Q: What does a learned potential give for melt-quenched amorphous germanium-silicon-antimony-selenium (37 at.% Ge, 7 at.% Si, 10 at.% Sb and 46 at.% Se)?
A: The mass per unit volume is 4.552 g/cc, the number density n is 35.45 atoms/nm³ and the mean number of nearest neighbours per atom is 3.034.

Q: What does r2SCAN with HSE06's shift give for melt-quenched amorphous gallium-antimony-tellurium (23 at.% Ga, 7 at.% Sb and 70 at.% Te) (remark: a learned potential made the glass)?
A: The refractive index at 1550 nm is 4.101.

Q: What does r2SCAN with HSE06's shift give for melt-quenched amorphous Al24.7Hf7.9Ti4.9O62.5 (remark: a learned potential made the glass)?
A: The computed Tauc band gap is 4.58 eV and the refractive index at 633 nm is 1.887.

Task: estimate the r2SCAN+rVV10 result for melt-quenched amorphous germanium-selenium (29 at.% Ge and 71 at.% Se) (remark: a learned potential made the glass).
Answer: density (d) 4.091 g/cc, E 13.7 GPa, mean number of nearest neighbours 2.58, average bond length 2.377 Å and formation energy per atom (E_form) -0.179 eV/atom

Task: estimate the r2SCAN+rVV10 result for melt-quenched amorphous Si23.9Al11.3O64.8 (remark: a learned potential made the glass).
Answer: density (d) 2.326 g/cc, E 75.3 GPa, ⟨CN_cation⟩ 4.03, average bond length 1.665 Å and formation energy per atom (E_form) -2.99 eV/atom

Q: What does r2SCAN+rVV10 give for melt-quenched amorphous Sn17.1In11Zn6.8Ga3O62 (remark: a learned potential made the glass)?
A: The density (d) is 6.449 g/cc, the E is 118 GPa, the ⟨CN_cation⟩ is 5.47, the average bond length is 2.077 Å and the formation energy per atom (E_form) is -1.75 eV/atom.

Task: estimate the r2SCAN with HSE06's shift result for amorphous Si79Zr21 oxide (remark: a learned potential made the glass).
Answer: computed Tauc band gap 5.91 eV and refractive index at 633 nm 1.573

Task: estimate the r2SCAN+rVV10 result for amorphous Hf37Zn37Ta26 oxide (remark: a learned potential made the glass).
Answer: density (d) 7.951 g/cc, E 113 GPa, ⟨CN_cation⟩ 5.48, average bond length 2.036 Å and formation energy per atom (E_form) -2.92 eV/atom

Q: What does DFT-r2SCAN give for amorphous Ti47Zr27Al26 (remark: a learned potential made the glass)?
A: The density (d) is 4.850 g/cc, the mean number of nearest neighbours is 12.2, the average bond length is 2.966 Å and the formation energy per atom (E_form) is -0.117 eV/atom.

Task: estimate the r2SCAN+rVV10 result for amorphous Ge26As18Se56 (remark: a learned potential made the glass).
Answer: density (d) 4.328 g/cc, E 17.6 GPa, mean number of nearest neighbours 2.70, average bond length 2.410 Å and formation energy per atom (E_form) -0.132 eV/atom

Q: What does r2SCAN+rVV10 give for amorphous 75TiO₂-25Al₂O₃ (mol%) (remark: a learned potential made the glass)?
A: The density (d) is 3.629 g/cc, the E is 132 GPa, the ⟨CN_cation⟩ is 5.23, the average bond length is 1.892 Å and the formation energy per atom (E_form) is -3.26 eV/atom.

Q: What does a learned potential give for melt-quenched amorphous gallium-silicon-selenium (5 at.% Ga, 15 at.% Si and 80 at.% Se)?
A: The mass per unit volume is 3.718 g/cc, the number density n is 31.59 atoms/nm³ and the mean number of nearest neighbours per atom is 2.415.